Simulation summary

We ran SevenNet-l3i5 (machine-learned potential) on HfTiNi<sub>2</sub>SiGe (Cm) and found that its shear modulus (Hill average) is 44.61 GPa, its Young's modulus (Hill average) is 121.8 GPa, its highest zone-centre vibration of the computed cell is 349.2 cm⁻¹, its energy of mixing from HfTiNi2Si2 and HfTiNi2Ge2 in the R3m structure is 6.667 meV/atom, its Poisson's ratio (Hill average) is 0.366 and its longitudinal speed of sound in a polycrystal is 5.161 km/s.

We ran SG4 on CdNbVO<sub>6</sub> (Amm2) and found that its shear modulus (Hill average) is 12.41 GPa, its Young's modulus (Hill average) is 34.84 GPa, its highest zone-centre vibration of the computed cell is 1080 cm⁻¹, its Poisson's ratio (Hill average) is 0.404, its longitudinal speed of sound in a polycrystal is 4.691 km/s and its transverse speed of sound in a polycrystal is 1.887 km/s.

When B3 magnesium monosulfide is calculated with WC, the shear modulus (Hill average) is 17.89 GPa, the Young's modulus (Hill average) is 48.66 GPa, the elastic constant C11 is 70.48 GPa, the elastic constant C12 is 51.75 GPa, the elastic constant C44 is 27.55 GPa and the Poisson's ratio (Hill average) is 0.360.

We ran DFT-r2SCAN on half-Heusler HfRhAs and found that its shear modulus (Hill average) is 61.93 GPa, its Young's modulus (Hill average) is 165.4 GPa, its elastic constant C11 is 228.7 GPa, its elastic constant C12 is 137.2 GPa, its elastic constant C44 is 75.87 GPa and its Poisson's ratio (Hill average) is 0.336.

When CsRbCd<sub>2</sub>As<sub>2</sub> (P4mm) is calculated with DFT-PBEsol, the shear modulus (Hill average) is 13.82 GPa, the Young's modulus (Hill average) is 34.19 GPa, the elastic constant C11 is 58.39 GPa, the elastic constant C12 is 10.24 GPa, the elastic constant C13 is 11.94 GPa and the elastic constant C33 is 24.50 GPa.

We ran PET-OMAD-S (machine-learned potential) on NaSr<sub>4</sub>B<sub>3</sub>N<sub>6</sub> (Im-3m) and found that its shear modulus (Hill average) is 42.61 GPa, its Young's modulus (Hill average) is 106.9 GPa, its elastic constant C11 is 162.1 GPa, its elastic constant C12 is 27.81 GPa, its elastic constant C44 is 31.17 GPa and its Poisson's ratio (Hill average) is 0.254.

We ran DFT-PBEsol on Pb<sub>2</sub>Sn<sub>2</sub>SeTe<sub>3</sub> (R3m) and found that its shear modulus (Hill average) is 29.36 GPa, its Young's modulus (Hill average) is 73.06 GPa, its elastic constant C11 is 85.32 GPa, its elastic constant C12 is 21.46 GPa and its elastic constant C13 is 36.57 GPa.

We ran MACE-MPA-0+D3(BJ) (machine-learned potential) on Cd<sub>4</sub>HgSe<sub>5</sub> (R3m) and found that its shear modulus (Hill average) is 10.79 GPa, its Young's modulus (Hill average) is 29.91 GPa, its elastic constant C11 is 62.97 GPa, its elastic constant C12 is 35.93 GPa, its elastic constant C13 is 31.76 GPa and its elastic constant C33 is 66.86 GPa.